Computed values

DD-PBE0 on HSE06 geometries predicts that the NV center in cubic diamond (carbon) (charge 0, spin 1/2, about Cs symmetry, nucleus: C with 4 C at 1.53 to 1.55 Å, 2.42 Å from the atom with the most spin, mean of 2 alike, the lower in isotropic coupling's size of 2 such) (remark: may be spin-contaminated) has an isotropic ¹³C hyperfine coupling constant of 31.6 MHz, a b(¹³C) (where A∥ = a + 2b) of 4.77 MHz and an integrated spin magnetization in the atom's Voronoi volume of 0.037 electrons.

PBEsol on HSE06 geometries predicts that Ta on Si's site in 4H-SiC (P63mc) (4H polytype, charge -1, spin 1, on the quasi-cubic site of Si, about C3v symmetry, nucleus: C with 3 Si at 1.86 Å and 1 Ta at 2.21 Å, 2.21 Å from the atom with the most spin) has an isotropic ¹³C hyperfine coupling constant of -8.84 MHz, a b(¹³C) (where A∥ = a + 2b) of -0.09 MHz and an integrated spin magnetization in the atom's Voronoi volume of 0.044 electrons.